3C-SiC in F-43m, Cr on Si's site, charge +1, 1 unpaired electron, no free-carrier scattering | r2SCAN + T-matrix and Boltzmann transport (remark: this method missed its lab check on dopants that give free carriers; the defect's scattering is probably a little low; leaves out scattering by the defect's spin or reorientation; may not be converged in the phonon mesh) | 300 K lattice thermal conductivity at a defect density of 1E17 cm-3 504 W m-1 K-1 | 300 K lattice thermal conductivity at a defect density of 1E18 cm-3 496 W m-1 K-1 | lattice thermal conductivity at room temperature for a defect concentration of 1 × 10¹⁹ cm⁻³ 438 W m-1 K-1 | 300 K lattice thermal conductivity at a defect density of 1E20 cm-3 281 W m-1 K-1 | lattice thermal conductivity at room temperature for a defect concentration of 1 × 10²¹ cm⁻³ 136 W m-1 K-1